Simulation summary

formula	symmetry	system	functional	remark	result
diamond cubic Si	No. 227	bismuth–platinum complex (BiSi–PtSi), total magnetic moment 1 μB for q = 0 and 0 μB for q = -1, metastable configuration at q = -1	HSE06	the spin is unsure; such values missed their lab check	emission linewidth at 0 K for electron capture by the 0 charge state 0.08 eV; full width at half maximum of the emission band at 0 K for hole capture at charge -1 0.08 eV
amorphous In-Ga-Zn oxide (In:Ga:Zn = 3:1:1)	-	Zn atom (bonded to 4 O; 2.34 Å from the defect) at interstitial H (charge -1; as a hydroxyl; nearest metals In at 2.3 Å, Zn at 2.3 Å, Zn at 2.6 Å, In at 2.7 Å and In at 2.8 Å)	HSE06 on r2SCAN geometries	such values missed their lab check; a learned potential made the glass; it may ionize in a larger cell; metals trap two of the electrons, and in HSE06 such forms are almost never as stable as charge +1	nuclear quadrupole coupling constant C_Q of ⁶⁷Zn -15.6 MHz
gas-phase oxidative addition Rh(EtCp)(CO) + CH3OH → RhH(CH3O)(EtCp)(CO)	-	-	ωB97M-V//ωB97X-D3(BJ)	this method missed its lab check on activation energies	activation enthalpy at 298 K relative to the separated reactants on the singlet surface 8.5 kJ mol⁻¹
monoclinic ZrO2	P21/c	C on O's site next to Ga on Zr's site, charge 0, spin 1/2, on the O site with 3 Zr at a mean 2.09 Å, about C1 symmetry, nucleus: O with 3 Zr at 2.03 to 2.18 Å, 2.98 Å from the atom with the most spin	r2SCAN on HSE06 geometries	this charge is never the stable one; in a test radical the isotropic part was over 25% off the all-electron value	isotropic part of the ¹⁷O hyperfine tensor -8.18 MHz; ¹⁷O anisotropic hfi parameter (A∥ − a)/2 -2.71 MHz
Al	No. 225	substitutional-interstitial Co-N pair (Co on the Al site), separated by 4.30 Å, 1 host atom adjacent to both, 4 Al around N, 108-site supercell	r2SCAN	-	local magnetic moment on Co 0.23 μB; local magnetic moment on N 0.00 μB
Rh	No. 225	Pt randomly substituted for Rh, N<sub>defects</sub>/N<sub>sites</sub> = 25.0/100, static ions, directional average	r2SCAN + Kubo-Greenwood on PBEsol geometries	spin-orbit coupling, which is left out, would probably raise it	electrical resistivity in the T → 0 limit 4.0 μΩ·cm; ρ<sub>res</sub>/c (c = defect concentration) 0.16 μΩ cm per % of sites
bare cobalt (0001) substrate	-	band of the bend of CH bonded to two C and Co (mixed with the bend of CH bonded to two C; the highest in wavenumber of 3 such; 2 modes per cell) at the reacting site after the step aniline → NHPh* + H* (aniline dissociates at a bond to H), lateral cell size 0.8 nm²	r2SCAN+rVV10	such values missed their lab check in r2SCAN+rVV10; the product may have lower forms	ω<sub>harm</sub> (intensity-weighted mean) 1399 cm⁻¹; harmonic wavenumber after deuteration (H → D) 1266 cm⁻¹
hydroxylated α-Al<sub>2</sub>O<sub>3</sub>(0001) slab carrying 15.3 bridging OH groups per square nanometer of surface	-	W atom (in Cl3W; bonded to 3 Cl, and to 3 O of the surface) of the adsorbed product of the step O-H* + O-WCl4* → (O)2WCl3* + HCl (earlier: WCl5 binds at O-H and loses Cl as HCl), θ = 0.73 nm⁻²	PBEsol ΔSCF on r2SCAN+rVV10 geometries	its lab check passed, but had no case like this; its calibration, in a metal, may not carry over; the product may have lower forms; less sure, as electrons probably drifted into a level that the hole pulls down; about the mean of a spin-split line; less sure for a transition metal in a compound	W 4f7/2 BE (vs. E<sub>vac</sub> of the adsorbate-free surface, one-point calibration to experiment) 38.08 eV
CH<sub>3</sub>CHOH adsorbed on the Ir(111) surface precovered with 2.9 × 10^14 CH<sub>2</sub>CHCH<sub>2</sub>/cm²	-	simulation cell of 1.03 nm² in the surface plane	RPBE//rev-vdW-DF2	the same calculation in rev-vdW-DF2 missed its lab check on clean surfaces	reaction energy to form it from the gases CH<sub>4</sub>, H<sub>2</sub>O and H<sub>2</sub> 3.14 eV; change in adsorbate binding energy from the clean surface (positive = weakened, negative = strengthened) 0.80 eV
YAG (Al<sub>5</sub>Y<sub>3</sub>O<sub>12</sub>)	No. 230	calcium-for-yttrium substitution (CaY)	DD-RSH-CAM	a lower state may be missing; a charge may not be stable; the host's gap may be too wide; this method missed its lab check	acceptor ionization energy (0/-1) 2.06 eV; E<sub>c</sub> − ε(0/-1) 6.02 eV
interstitial hydrogen in amorphous indium tungsten oxide (In:W = 5:1)	-	-	HSE06 (relaxed in HSE06)	a learned potential made the glass; not checked against measurements	standard deviation across sites of the energy of a hydroxyl next to two trapped electrons relative to the hydride in charge state -1 0.44 eV
HfZrO4	Pc	Al on Hf's site next to Ti on Hf's site, polar orthorhombic phase, Hf and Zr in alternate (001) planes, charge -2, spin 1/2, about C1 symmetry, nucleus: O with 1 Hf at 2.00 Å, 1 Zr at 2.10 Å and 1 Ti at 2.13 Å, 2.13 Å from the atom with the most spin	r2SCAN on HSE06 geometries	-	¹⁷O quadrupole coupling constant 1.61 MHz; Voronoi spin population of the atom 0.021 electrons
the reaction AlCl3* → AlCl2* + Cl* on Al-terminated Al3Ta(110) precovered with 8.6 CH3O per nm²	-	1.4 nm² cell	RPBE//rev-vdW-DF2	the saddle has no imaginary mode on a rigid slab; the surface itself rearranges; counts from the reactant's rearranged layer; the top may be too high, as its layer is in a higher form than the reactant's	transition-state energy referenced to the vapour-phase reactant 3.50 eV
H-terminated AlN(0001) apart from the reaction site	-	reaction C2H5* → H* + C2H4(g) (β-hydride elimination; the group's β H atom goes to a surface Al atom that is two bonds from its site) at two neighbouring top atoms (Al-C2H5 and Al-H), three-quarters of the surface atoms H-terminated, A = 1.00 nm² per cell	ωB97M-V//r2SCAN+rVV10	not checked against measurements	reaction barrier 0.95 eV; barrier for the back reaction of the adsorbed products 0.02 eV; energetic span δE, max(E<sub>j</sub> − E<sub>i</sub>) with state j after state i, desorption included 2.09 eV
phosphorus substituted for iridium at the coincidence interface of IrAl(110) and oxygen-terminated alpha-quartz SiO<sub>2</sub>(0001)	-	A = 1.27 nm² per solute, coincidence lattice of 10:6 surface meshes, azimuthal rotation 0°, SiO<sub>2</sub> strained by 1.4% and -0.6%	r2SCAN	this method missed its lab check; an idealized interface, with no sites tried inside the SiO2; the partner has distorted; the host has moments that may be an artifact; the fracture surfaces are metastable; a lower, rearranged form isn't counted; the conductor would break within itself first; the bare oxygen-rich face may have a lower form	Rice-Wang embrittlement energy per solute atom, signed negative for embrittlers and positive for cohesion enhancers, solute ending up on the IrAl fracture surface 0.17 eV; solute effect on work of separation, ΔW<sub>sep</sub> per unit area, solute on the IrAl cleavage surface 0.02 J/m²
O vacancy with added H near the HfO<sub>2</sub>/Si(001) interface	-	a-HfO<sub>2</sub> region, 2.7 Å from interface 1 (top face of Si(001) facing HfO<sub>2</sub>)	HISS	one site in one model; a nearby site is lower; a lower state of another sort isn't counted; not checked against measurements	energy gain on capture of a free H atom (positive if bound) without change of the charge state +1 3.67 eV